{"compound": "Co2 Ir4 Mo1 Ta1", "space_group": "Pm", "system": "SL with (m, n) = (1, 1)", "method": "PET-OMat-S (machine-learned potential)", "incompressibility [GPa]": 285}
{"compound": "ZrWSe4", "space_group": "R3m", "system": "1 + 1 superlattice", "method": "optB88-vdW", "incompressibility [GPa]": 43}
{"compound": "Co3 Nb2 Ru1", "space_group": "R-3m", "method": "PET-OMat-S (machine-learned potential)", "incompressibility [GPa]": 223}
{"compound": "Au1 Cu1 Sn2 U2", "space_group": "P-6m2", "system": "SL with (m, n) = (1, 1)", "method": "MACE-MPA-0 (machine-learned potential)", "incompressibility [GPa]": 95}
{"compound": "hcp Au", "space_group": "P63/mmc", "method": "r²SCAN", "incompressibility [GPa]": 151, "measured": "Au (fcc, Fm-3m): bulk modulus 180 GPa"}
{"compound": "Ba2Sr2AgAuO4F2", "space_group": "Cm", "system": "2 + 2 superlattice", "method": "GGA-PBEsol", "incompressibility [GPa]": 50}
{"compound": "Ir1 Pt1 Rh6", "space_group": "P4/mmm", "system": "SL with (m, n) = (1, 1)", "method": "PET-MAD-S 1.6 (machine-learned potential)", "incompressibility [GPa]": 256}
{"compound": "Mn1 Ni3 Pd2 Pt2", "space_group": "I4mm", "system": "SL with (m, n) = (1, 1)", "method": "PET-OMat-S (machine-learned potential)", "incompressibility [GPa]": 156}
{"compound": "Hf2 Rh3 Ru1 Zr2", "space_group": "Amm2", "system": "SL with (m, n) = (1, 1)", "method": "PET-OMat-S (machine-learned potential)", "incompressibility [GPa]": 172}
{"compound": "Co1 Mn2 Ni1 Si2", "space_group": "Pmc2_1", "system": "SL with (m, n) = (1, 1)", "method": "PET-OMat-S (machine-learned potential)", "incompressibility [GPa]": 155}
{"compound": "Cr6SnGe", "space_group": "P-6m2", "system": "1 + 1 superlattice", "method": "PET-OMat-S (machine-learned potential)", "incompressibility [GPa]": 168}
{"compound": "Li1 Sm1 Te2", "space_group": "R-3m", "method": "PET-OMat-S (machine-learned potential)", "incompressibility [GPa]": 31}